monoclinic Ga2Se3, neutral vacancy on the Se sublattice (site 2 of 3), supercell size: 30 atoms, chemical potential limit: Ga-rich
functional: PBE+rVV10L
remark: doubtful: it includes the strain energy of another functional's geometry
formation energy: 0.39 eV